Calculated properties

With r2SCAN+D3(BJ), we obtain for a neutral missing tin atom (V_Sn) (next to 3 S and 3 Se) in trigonal S2 Se1 Sn2 Te1 (space group #156) (24 atoms per supercell) a mean radial displacement of the defect's first coordination shell (positive outward) of -0.031 angstrom and a maximum host-atom displacement of 1.720 angstrom.

Calculations on neutral antisite tin on the tellurium sublattice (Sn_Te) in rhombohedral Cd1 Se1 Sn1 Te1 (space group #160) (28 atoms per supercell) with revPBE yield an electronic DOS in a window of about ±0.4 eV centered on the Fermi energy of 0.234 states/eV per atom.

With GGA-PBEsol, we obtain for neutral interstitial lithium (Liᵢ) in rhombohedral Al2 Bi1 O6 Sc1 (space group #146) (40 atoms per supercell) a calculated largest gap near E_F of 2.918 eV and a calculated HOMO-LUMO energy gap ΔE_HL of 0.000 eV.

Calculations on a (101̄1)-oriented surface of rhombohedral dibarium nitride (space group #166) (film thickness 10.1 Å) with r2SCAN+D3(BJ) (remark: doubtful: it includes the strain energy of another functional's geometry) yield a surface energy γ of 0.4 J m-2.

Calculations on a (001)-oriented surface of monoclinic Co2 Ge1 Si1 (space group #4) (film thickness 9.0 Å) with GGA-PBEsol yield a work function φ of 4.6 eV.

Calculations on monoclinic cesium strontium bromide (space group #8) with rev-vdW-DF2 (remark: doubtful) yield a cell volume per atom of 42 Å^3/atom.

With r²SCAN, we obtain for RuNiAgAl2 (space group I4mm) an electronic DOS in a window of about ±0.4 eV centered on the Fermi energy of 0.463 states/eV per atom.

Calculations on the (11-20) surface of PtCu2 (space group P-3m1) (4.0 Å film) with GGA-PBE yield an electronic DOS in a window of about ±0.2 eV centered on the Fermi energy of 0.842 states/eV per atom.

Calculations on neutral interstitial argon (Arᵢ) in hexagonal Mg2 Sc1 (space group #194) (24-atom simulation cell, Mg-rich chemical potentials) with LAK (remark: doubtful: it includes the strain energy of another functional's geometry) yield an E_form of 5.0 eV.

Calculations on C54 TiGe2 (space group Fddd) with LDA yield an electronic DOS in a window of about ±0.2 eV centered on the Fermi energy of 0.366 states/eV per atom.

Calculations on a slab cut parallel to the (110) plane of indium arsenide (~9 Å thick, outermost As replaced by Sb) with GGA-PBE yield an ionization energy of 4.3 eV.

Calculations on a (110)-oriented surface of tetragonal Co1 Ru1 Si2 (space group #123) (film thickness 4.1 Å) with GGA-PBE yield a surface energy γ of 1.4 J m-2.